Calculated properties

* Na₃AlAsP (space group C2/m): r²SCAN heat of formation -0.66 eV per atom